First-principles data

DFT-r2SCAN gives Al_Ti in the TiN(111)/a-HfO2/TiN(111) stack with 5.2 excess O per nm² (at interface 1 in the electrode's terminating plane, bound to 3 N + 3 O, defect density 8.6×10¹³ per cm²) (remark: one site in one model) a shortest bond length of the Al atom, to O of 1.92 Å and a Bader charge on Al of 2.57 e.
DFT-r2SCAN predicts that Al_Ti in the TiN(001)/a-Ta2O5/TiN(001) stack with 5.2 excess O per nm² (at interface 1 in the electrode's terminating plane, bound to 5 N + 1 O, defect density 8.6×10¹³ per cm²) (remark: one site in one model) has a shortest bond length of the Al atom, to O of 1.79 Å and a Bader charge on Al of 2.54 e.
DFT-r2SCAN predicts that Al substituting for Ti in a TiN(001)/monoclinic ZrO2(010)/TiN(001) stack (at interface 1 in the electrode's terminating plane, bound to 5 N + 1 O, defect density 9.2×10¹³ per cm²) (remark: one site in one model) has a shortest bond length of the Al atom, to O of 1.82 Å and a Bader charge on Al of 2.55 e.